Computed values

HSE06 on r²SCAN geometries run on amorphous InGaZnO4 of low density (5.24 g/cm³), In atom (bonded to 5 O; 2.68 Å from the defect) at interstitial H (charge +1; as a hydroxyl; nearest metals Zn at 2.4 Å, Zn at 2.4 Å, In at 2.7 Å, In at 2.7 Å and In at 2.7 Å) (remark: such values missed their lab check, which had only other elements; a learned potential made the glass) finished: ¹¹⁵In quadrupole coupling C_Q (eQV_zz/h) = 426 MHz
LAK on r²SCAN geometries run on amorphous In₂O₃ (a-In₂O₃), O atom (bonded to 4 In at 2.10 to 2.21 Å) (the lower in coupling of 2 such), defect-free, melt-quenched sample 4 (remark: such values missed their lab check; a learned potential made the glass) finished: ¹⁷O C_Q = -1.88 MHz